{"compound": "Ag5Cu2", "space_group": "C2/m, monoclinic", "system": "neutral V(Cu) center, 35-site supercell, μ_Cu at the Cu-rich limit", "method": "GAM", "remark": "doubtful: it includes the strain energy of another functional's geometry", "defect formation enthalpy ΔH_f [eV]": 0.51}
{"compound": "Ta2RuCoSi2", "space_group": "R-3m, rhombohedral", "system": "neutral H(i) center, 24-site supercell, all Δμ = 0 relative to the elemental phases", "method": "HSE", "remark": "doubtful: it includes the strain energy of another functional's geometry", "defect formation enthalpy ΔH_f [eV]": -0.31}
{"compound": "Y2Ru3RhSi4", "space_group": "P-4m2, tetragonal", "system": "neutral Si(i) center, 30-site supercell, all Δμ = 0 relative to the elemental phases", "method": "optPBE-vdW", "remark": "doubtful: it includes the strain energy of another functional's geometry", "defect formation enthalpy ΔH_f [eV]": 3.01}
{"compound": "AgCu3In", "space_group": "P-1, triclinic", "system": "neutral In(Cu) center (site 4 of 4), 30-site supercell, all Δμ = 0 relative to the elemental phases", "method": "SG4", "remark": "doubtful: it includes the strain energy of another functional's geometry", "defect formation enthalpy ΔH_f [eV]": 0.18}
{"compound": "Mg4AuSn", "space_group": "R-3m, rhombohedral", "system": "neutral O(i) center, 24-site supercell, all Δμ = 0 relative to the elemental phases", "method": "GGA-PBEsol", "remark": "doubtful", "defect formation enthalpy ΔH_f [eV]": -2.80}
{"compound": "La6SiGe2Se3", "space_group": "C2/m, monoclinic", "system": "neutral V(La) center (next to 1 Ge, 3 Se and 2 Si), 36-site supercell, all Δμ = 0 relative to the elemental phases", "method": "PBEsol+D3(BJ)", "remark": "doubtful: it includes the strain energy of another functional's geometry", "defect formation enthalpy ΔH_f [eV]": 5.60}
{"compound": "Hf4InTe8", "space_group": "R-3m", "system": "neutral In vacancy, 52-atom cell, from the pure elements", "method": "r2SCAN+rVV10", "defect formation enthalpy ΔH_f [eV]": -0.27}
{"compound": "Pb2CdSe2Te", "space_group": "P-3m1, trigonal", "system": "neutral Cd(Pb) center, 24-site supercell, all Δμ = 0 relative to the elemental phases", "method": "GGA-PBEsol", "defect formation enthalpy ΔH_f [eV]": 0.25}
{"compound": "Ru2Co2PtAl5", "space_group": "P4mm, tetragonal", "system": "neutral V(Al) center (site 1 of 5), 40-site supercell, all Δμ = 0 relative to the elemental phases", "method": "PET-OMat-S (machine-learned potential)", "defect formation enthalpy ΔH_f [eV]": 2.51}
{"compound": "LaH2Cl", "system": "neutral V(H) center (6-fold site) in a sheet, 72-site supercell, all Δμ = 0 relative to the elemental phases", "method": "GGA-PBEsol", "defect formation enthalpy ΔH_f [eV]": 1.12}
{"compound": "Ti5Ge2Sb", "space_group": "I4/mcm, tetragonal", "system": "neutral Ti(i) center, 32-site supercell, all Δμ = 0 relative to the elemental phases", "method": "LDA", "remark": "doubtful: it includes the strain energy of another functional's geometry", "defect formation enthalpy ΔH_f [eV]": 2.21}
{"compound": "V3C2Si", "space_group": "P6_3/mmc, hexagonal", "system": "neutral v(C) center, 48-site supercell, all Δμ = 0 relative to the elemental phases", "method": "r²SCAN", "defect formation enthalpy ΔH_f [eV]": 0.85}